crystal & case & functional & remark & log10 of Na's tracer diffusion coefficient (or its upper limit) at 800 K with 2% of its sites empty, in dynamics under a universal potential [cm²/s] & log10 of Na's ionic conductivity (or its upper limit) at 800 K with 2% of its sites empty, in dynamics under a universal potential [S/cm] \\
\hline
B1 NaF & element: Na, temperature: 800, vacancies: 2 & PET-MAD, by classical dynamics & an upper limit & -7.53 & -2.38 \\